Simulation summary

| crystal | symmetry | method | remark | ΔH_mix relative to NaAgC₂ (P4/mmm) and NaAuC₂ (P4/mmm) [meV per atom] |
|---|---|---|---|---|
| Na₃AgAu₂C₆ | C2/m, no. 12 | rev-vdW-DF2 | doubtful: it includes the strain energy of another functional's geometry | -2.348 |